{"compound": "pristine TiN(100)", "system": "reaction SiH3(nBu) → C4H11Si* + H* (by C-H scission, with the H going to the surface's N; SiH3(nBu) = butylsilane), surface cell area 1.16 nm²", "method": "RPBE//r2SCAN+rVV10", "remark": "not checked against measurements", "reaction energy from the separated reactants to the adsorbed products, with the surface annealed [eV]": 1.71}
{"compound": "free-standing (101) slab of tetragonal (P42/nmc) HfO₂ with 6 cation layers", "system": "indexed on a 3.6 × 3.6 × 5.2 Å cell, bare, doped with 1 Si for Hf per 45 Å² cell, dopants in the outermost cation layer", "method": "one-shot HSE06 on r2SCAN+rVV10 orbitals and geometries", "remark": "not checked against measurements; the doped film is only metastable; the k-mesh can miss a band edge", "dopant-side surface ionization potential [eV]": 8.04, "ionization energy at the surface far from the dopants [eV]": 7.91, "EA (surface nearest the dopants) [eV]": 2.66, "depth of the conduction band minimum below the vacuum level of the far face [eV]": 2.53, "computed band gap (counting any surface states) [eV]": 5.38}